First-principles data

According to DFT (PBE), orthorhombic CuInF₄ (space group Cmmm, #65) (shear strain of +3.6% between the [010] and [100] directions) (remark: doubtful) has a density of states within about 0.2 eV of the Fermi energy of 0.251 states/eV per atom and a spin polarisation near the Fermi level of -73.38 %. According to BLYP, L11 PtCu (biaxially strained by +2% in the (0001) plane) has a density of states within about 0.2 eV of the Fermi energy of 0.506 states/eV per atom, an average electron speed at the Fermi level of 6.319 10⁵ m/s and a ⟨σ∥⟩ (tension positive) of 4.488 GPa. According to r²SCAN+rVV10, a freestanding sheet of HfTaS₂Te₂ (biaxial in-plane strain ε = +0.5%) has a density of states within about 0.2 eV of the Fermi energy of 0.465 states/eV per atom, an energy difference ΔE with respect to the unstrained lattice of 0.333 meV atom⁻¹ and an average in-plane stress (tensile positive) of 0.419 N/m. According to DFT-LDA, trigonal PbSiGe₂ (space group P3m1, #156) has a density of states within about 0.2 eV of the Fermi energy of 0.132 states/eV per atom. At the DFT-LDA level, hexagonal CuSn (space group P6/mmm, #191) (biaxially strained by -1.2% in the (0001) plane) shows a density of states within about 0.2 eV of the Fermi energy of 0.387 states/eV per atom, an energy difference ΔE with respect to the unstrained lattice of 2.788 meV atom⁻¹ and a ⟨σ∥⟩ (tension positive) of -1.793 GPa. According to DFT (PBE), WC-type MoN has a density of states within about 0.2 eV of the Fermi energy of 0.531 states/eV per atom and an average electron speed at the Fermi level of 6.408 10⁵ m/s. At the DFT (PBEsol) level, tetragonal ZrVRuSi₂ (space group I4̄m2, #119) shows a density of states within about 0.2 eV of the Fermi energy of 0.984 states/eV per atom. At the r²SCAN+rVV10 level, orthorhombic Pt₃GeSi (space group Cmcm, #63) (biaxially strained by -3% in the (001) plane) (remark: doubtful) shows a density of states within about 0.2 eV of the Fermi energy of 0.295 states/eV per atom. At the r2SCAN meta-GGA level, trigonal MgTl₂C₂ (space group P3̄m1, #164) shows a density of states within about 0.2 eV of the Fermi energy of 0.364 states/eV per atom. At the DFT (PBEsol) level, monoclinic LaYRu₄P₄ (space group C2/m, #12) shows a density of states within about 0.2 eV of the Fermi energy of 0.416 states/eV per atom. At the SCAN level, orthorhombic ordered Zr₀.₅Hf₀.₅N (space group Pmmn, #59) (-2.25% axial strain in the [010] direction) shows a density of states within about 0.2 eV of the Fermi energy of 0.242 states/eV per atom. According to r2SCAN meta-GGA, tetragonal Pb₂TiTaO₆ (space group P4/mmm, #123) has a density of states within about 0.2 eV of the Fermi energy of 0.289 states/eV per atom.